DFT results

WFeO₄Cl in P4/nmm, ultrathin sheet, 1 layer by HISS (remark: not the ground state) -> largest single-site spin moment (m_max) 4.152 Bohr magnetons
LiNaH₂S₂ in C2, point defect As_{S}, 1 in 8 by PBEsol (remark: doubtful: the result may have an error that comes from the set-up or the analysis) -> largest single-site spin moment (m_max) 0.100 Bohr magnetons
SnS₂ (stannic sulfide) in R-3m, point defect Ca_{Sn} (site 2 of 2), 1 in 12 by MS0 (remark: doubtful: the cell, or its vacuum, may be too small for this result) -> largest single-site spin moment (m_max) 0.378 Bohr magnetons
TaTi2O6 in P42/mnm, (001) surface, 4.5 Å film by r2SCAN+D3(BJ)-ATM -> largest single-site spin moment (m_max) 0.370 Bohr magnetons
CrSeBr, sheet by r2SCAN+rVV10 -> largest single-site spin moment (m_max) 3.033 Bohr magnetons
AlVF₅(001) surface in Immm, 7.6 Å film by r²SCAN -> largest single-site spin moment (m_max) 2.356 Bohr magnetons
La3ScO6 in Amm2, neutral La vacancy (site 2 of 2), 30-atom cell by optB86b-vdW -> largest single-site spin moment (m_max) 0.463 Bohr magnetons
InCrBF6 in P1 by OFR2 -> largest single-site spin moment (m_max) 3.634 Bohr magnetons